Computed values

PBEsol run on orthorhombic Mg₃HfTi₂Ir₃Al₃ [Imm2, no. 44] finished: bulk modulus B = 157 GPa
PBEsol run on hexagonal HfTiCu₄Al₂ [P-6m2, no. 187] finished: bulk modulus B = 145 GPa
PBEsol run on orthorhombic NbPt₂Cu [Pmmm, no. 47] finished: bulk modulus B = 246 GPa
SevenNet-0 (machine-learned potential) run on trigonal ZrSi₄C₅ [P3m1, no. 156] finished: bulk modulus B = 201 GPa
PET-OMat-S (machine-learned potential) run on orthorhombic CsMgAuSe₂ [Cmme, no. 67] finished: bulk modulus B = 17 GPa
PBEsol run on monoclinic SnPtO₄ [P2/m, no. 10] finished: bulk modulus B = 194 GPa
Stillinger-Weber (force field) run on trigonal Cd₄Zn₂SSe₅ [P3m1, no. 156] finished: bulk modulus B = 61 GPa
PBEsol run on trigonal W₃NbC₂Si₂ [P3m1, no. 156] finished: bulk modulus B = 256 GPa
PBEsol run on orthorhombic ZrTaB₄ [Immm, no. 71] finished: bulk modulus B = 284 GPa
PET-OMAD-S (machine-learned potential) run on cubic B₄AsP₃ [P-43m, no. 215] finished: bulk modulus B = 152 GPa
PET-MAD-S 1.6 (machine-learned potential) run on tetragonal CsLi₂TaS₄ [I-42m, no. 121] finished: bulk modulus B = 26 GPa
PET-OMAD-S+D3(BJ) (machine-learned potential) run on orthorhombic InGa₃Al₂Sb₆ [C222, no. 21] finished: bulk modulus B = 52 GPa